First-principles data

Mo(CO)6 adsorbed on a full inhibitor layer of hexafluoroacetylacetone (enol) (bound by Hhfac + NH2* → C5HO2F6* + NH3; 1.7 per nm²) on amorphous Si3N4 film surface with NH2 and NH site densities of 4.3 and 4.3 nm⁻², respectively (surface cell area 1.16 nm²) was studied in rev-vdW-DF2//r2SCAN+rVV10 (remark: not checked against measurements; one patch of a glass that a learned potential made; the slab has a lower form), where its adsorption energy of the intact molecule, negative when bound equals -0.36 eV.

the gas-phase ion-pair formation e⁻ + Sr(C5Me5) → Sr⁺ + C5Me5⁻ + e⁻ was studied in B2GP-PLYP-D3(BJ)//ωB97X-D3(BJ) (remark: not checked against measurements), where its thermochemical reaction threshold ΔE(0 K) equals 7.05 eV.

ion-pair production in the gas phase (e + MnBr(CO)4 → Mn(CO)4⁺ + Br⁻ + e) was studied in r2SCAN-D4//ωB97X-D3(BJ) (remark: not checked against measurements; a ground state's spin is unsure), where its thermochemical reaction threshold ΔE(0 K) equals 7.93 eV.

The reaction Ru(tmm)(CO)3 → Ru(tmm)(CO)3* (between the inhibitors; Ru(tmm)(CO)3 = tricarbonyl(trimethylenemethane)ruthenium) at a full inhibitor layer of thiophene (bound by thiophene → C4H4S*; 2.5 per nm²), less one molecule per cell, on bare ruthenium(0001) (surface cell area 1.57 nm²) was studied in rev-vdW-DF2//r2SCAN+rVV10 (remark: not checked against measurements; the top may be a constrained point on the way into the layer), where its energy of the transition state with respect to the separated reactants equals -0.28 eV and its E_a from the adsorbed state equals 0.39 eV.

Within r2SCAN+rVV10, Li/Hf co-substituted wurtzite GaN with cation-site fractions of 8.33% Li and 16.7% Hf (stress-free, Ga36Hf8Li4N48 SQS supercell, one configuration) (remark: the same calculation in HSE06 missed its lab check) is found to have a computed bandgap (counting any defect levels) of 1.55 eV.

H interstitial in 3:1:2 (In:Ga:Zn) amorphous In-Ga-Zn oxide (sample #1, 168 atoms) was studied in r2SCAN + transition-state theory (remark: a learned potential made the glass; not checked against measurements), where its ratio of proton to deuteron diffusion coefficients at 100 °C equals 3.1, its ratio of proton to deuteron diffusion coefficients at 200 °C equals 2.2, its ratio of proton to deuteron diffusion coefficients at 300 °C equals 1.8 and its ratio of proton to deuteron diffusion coefficients at 400 °C equals 1.6.

A W atom (in Cl4W; bonded to 4 Cl, and to O of the surface) of the adsorbed product of the step O-H* + WCl5 → O-WCl4* + HCl on SiO2(101) (α-cristobalite, single SiOH: 4.9 nm⁻²) (coverage = 0.61/nm2) was studied in r2SCAN on r2SCAN+rVV10 geometries (remark: the product may have lower forms), where its initial-state Bader charge of W (no core hole) equals 2.35 e, its Bader charge on core-ionised W, counting the hole's positive charge equals 2.12 e, its W atomic spin moment (ground state) equals 0.79 Bohr magnetons, its W local spin moment in the core-ionized state equals 0.74 Bohr magnetons and its increase in the adsorbate's Bader electron population with the core hole (an overestimate of the charge transfer) equals 0.32.

The reaction O-H* + MoCp2H2 → O-MoH2(C5H5)* + CpH (MoCp2H2 = bis(cyclopentadienyl)dihydridomolybdenum) at a full inhibitor layer of aniline (bound by aniline + OH* → C6H6N* + H2O; 4.5 per nm²), less one molecule per cell, on amorphous Al2O3 with 7.2 OH per nm² (1.11 nm² cell) was studied in r2SCAN+rVV10 (remark: not checked against measurements; from a constrained structure, not a true saddle; one patch of a glass that a learned potential made; the slab has a lower form), where its energy of the transition state with respect to the separated reactants equals 5.53 eV, its E_a from the adsorbed state equals 6.21 eV and its increase in TS energy caused by the inhibitor, relative to the uninhibited surface, each at its best site equals 4.92 eV.

An O atom (bonded to 3 Ga; 2.81 Å from the defect) at interstitial H (charge -1; as a hydroxyl; nearest metals Ga at 2.2 Å, Ga at 2.7 Å, Ga at 3.0 Å, Ga at 3.2 Å and Ga at 3.3 Å) in amorphous Ga2O3 was studied in HSE06 on r2SCAN geometries (remark: such values missed their lab check; a learned potential made the glass; metals trap two of the electrons, and in HSE06 such forms are almost never as stable as charge +1; includes a lasting rearrangement of the glass), where its ¹⁷O quadrupole coupling constant (C_Q) equals 6.67 MHz.

Within LDA on r2SCAN geometries, shear displacement of 1/2[1-10] across the (110) slip plane in Pd (Fm-3m, no. 225) (remark: not checked against measurements) is found to have an unstable stacking energy, atoms relaxed only perpendicular to the fault plane of 772 mJ/m².

Within LAK on r2SCAN geometries, Ge (Fd-3m) with Sb on 1.56% of the Ge sites (6.8×10²⁰ cm⁻³) (periodic array of neutral dopants, at the undoped r2SCAN lattice, no spin-orbit coupling, conduction band edge taken at L) (remark: not checked against measurements) is found to have a doped-to-undoped band velocity ratio at the Fermi surface, corrected for supercell band folding of 1, an unfolded spectral weight at the Fermi level of 98 %, a Sb character of the band at the Fermi surface of 3.9 % and a projected weight of the undoped band on the atom to be replaced, at the Fermi surface of 1.6 %.

Fe replacing Al (FeAl) in wurtzite AlN (P6_3mc, no. 186) (minimum-energy configuration at every charge state) was studied in DD-r2SCAN (remark: not checked against measurements), where its transition level ε(-1/0) measured from the VBM equals 3.99 eV, its linear pressure coefficient of ε(0/-1) − E_VBM equals 15 meV/GPa and its shift per unit pressure of the (0/-1) trap depth measured from the conduction band edge, E_C − E_T equals 28 meV/GPa. In experiments on AlN (P63mc), the defect level above the valence band is 3 eV (polycrystal, for Fe, acceptor, (-/0) transition, Al site, PL excitation spectroscopy).

A Zn atom (bonded to 4 O; to 5 O without the defect; 3.59 Å from the defect) at an O vacancy holding one H (charge +1; as H on metal; the missing O was bonded to 1 Ga and 3 Zn; nearest metals Zn at 1.7 Å, Zn at 1.8 Å, Zn at 2.6 Å, Ga at 3.2 Å and Ga at 3.2 Å) in amorphous ternary oxide containing gallium and zinc in a mole ratio of 1 to 1 was studied in DFT-r2SCAN (remark: such values missed their lab check; a learned potential made the glass; includes a lasting rearrangement of the glass), where its ⁶⁷Zn NQCC (C_Q) equals 20.1 MHz and its asymmetry parameter η of the electric field gradient tensor equals 0.49.

An O atom (bonded to 3 In; 2.51 Å from the defect) at an O vacancy (charge +2; the missing O was bonded to 4 In; nearest metals In at 2.2 Å, In at 2.5 Å, In at 2.6 Å, In at 2.6 Å and In at 3.7 Å) in amorphous In-Ga-Zn-O (In:Ga:Zn = 10:1:1) was studied in HSE06 on r2SCAN geometries (remark: such values missed their lab check; a learned potential made the glass), where its ¹⁷O quadrupole coupling constant (C_Q) equals 6.43 MHz.

Within rev-vdW-DF2, C2 adsorbed on Si-terminated ZrSi2(021) (axes c < a < b) is found to have a d_min(C–Si), adsorbate C to surface Si of 1.75 Å, a d_min(C–Zr), adsorbate C to surface Zr of 2.52 Å and an intramolecular C–C bond length of the adsorbed species of 1.28 Å.

The model's 4 Si atoms bonded to two Ge, one O and one Si in the Si0.25Ge0.75 in a stack of SiO2/relaxed Si0.25Ge0.75(001) was studied in PBEsol on HSE06 geometries (remark: atoms' shifts narrowly missed their lab check; one small model of the interface; the alloy is an ordered stand-in; the frozen core made Si's shifts 12% too large in test molecules), where its mean initial-state Si 2p core-level shift (CLS), referenced to the average BE inside the Si0.25Ge0.75 equals 0.51 eV, its lowest initial-state contribution to the silicon 2p chemical shift from the mean peak position inside the Si0.25Ge0.75 equals 0.46 eV and its maximum silicon 2p binding-energy shift neglecting final-state relaxation, relative to the Si0.25Ge0.75-interior mean equals 0.63 eV.

the gas-phase silylation reaction GaF3 + SiH4 → Ga(SiH3)F2 + HF was studied in transition-state theory with Eckart tunneling on PBE0-D3(BJ)//ωB97X-D3(BJ) (remark: not checked against measurements), where its log10 of the bimolecular rate constant in cm³/(molecule·s) at 100 °C (high-pressure limit) equals -25.3, its log10 of the bimolecular rate constant in cm³/(molecule·s) at 200 °C (high-pressure limit) equals -22.6, its log10 of the bimolecular rate constant in cm³/(molecule·s) at 300 °C (high-pressure limit) equals -20.7 and its log10 of the bimolecular rate constant in cm³/(molecule·s) at 400 °C (high-pressure limit) equals -19.4.

ion-pair production in the gas phase (e + HfCl4(PH3) → HfCl3(PH3)⁺ + Cl⁻ + e) was studied in ωB97M-V//ωB97X-D3(BJ) (remark: not checked against measurements), where its thermochemical reaction threshold ΔE(0 K) equals 7.64 eV.

Sr replacing Hf (SrHf) in monoclinic HfO2 (total spin moment of 2 μB in the +2 charge state and 1 μB in the +1 charge state, with a metastable structure in the +2 charge state) was studied in DD-r2SCAN (remark: the host also self-traps holes; from an extrapolated curve; such barriers missed their lab check, and real ones can be far lower), where its classical hole-capture energy barrier from the crossing of the configuration-coordinate curves, initial charge +1 equals 0.05 eV and its E_b (Marcus), hole capture, q = +1 equals 0.06 eV.

The Mn-H pair (Mn on Al's site and interstitial H) in Al (Fm-3m) (108-site supercell, 1.70 Å apart, sharing 4 host neighbours, H beside 5 Al) was studied in DFT-r2SCAN (remark: not checked against measurements; the functionals find different magnetic states; may not be converged with the k-mesh), where its binding energy (positive for attraction) equals 0.087 eV.

Within PBE0-D3(BJ), the gas-phase reaction Ge(acac)2 → Ge(acac) + acac (acac: acetylacetonato) (remark: not checked against measurements) is found to have a bond dissociation energy at 298 K (as an enthalpy) of 330.3 kJ/mol and an entropy change of the reaction at 298 K and 1 bar of 199 J/(mol K).

Within PBE0-D3(BJ)//ωB97X-D3(BJ), the Br⁻ + Pd channel in DEA to gaseous PdBr (remark: not checked against measurements) is found to have a thermochemical reaction threshold ΔE(0 K) of -0.72 eV.

Li on Si's site in zinc-blende GeSi (F-43m) was studied in DFT-HSE06 (remark: a charge may not be stable), where its max. stable charge state q equals 1 e and its q_min (lowest stable charge state) equals -3 e.

Within rev-vdW-DF2, the CH3CO/Rh(111) adsorption system (remark: this method missed its lab check) is found to have a ΔE_form with CH4, H2O and H2 gases as the energy reference of 1.43 eV.